Simulation summary

Q: What does ωB97X-D3(BJ) give for the gas-phase abstraction NbI5 + SiH3 → NbI4 + SiH3I?
A: The S(products) − S(reactants) at 298 K and 1 bar is 13.7 J/(mol K) and the zero-point energy difference (products minus reactants) is 9.4 kJ/mol.

Q: What does ωB97X-D3(BJ) give for WCl6 + SiH(CH3)3 → WHCl5 + SiCl(CH3)3 (gas-phase ligand exchange)?
A: The S(products) − S(reactants) at 298 K and 1 bar is 31.7 J/(mol K) and the zero-point energy difference (products minus reactants) is 3.0 kJ/mol.

Q: What does ωB97X-D3(BJ) give for MoO2F2 + SiH3N(CH3)2 → MoO2(N(CH3)2)F + SiH3F (ligand exchange, gas phase)?
A: The S(products) − S(reactants) at 298 K and 1 bar is -11.1 J/(mol K) and the zero-point energy difference (products minus reactants) is 0.3 kJ/mol.

Task: estimate the ωB97X-D3(BJ) result for the gas-phase insertion AlCl3 + SiH2 → Al(SiH2Cl)Cl2.
Answer: S(products) − S(reactants) at 298 K and 1 bar -136.4 J/(mol K) and zero-point energy difference (products minus reactants) 15.6 kJ/mol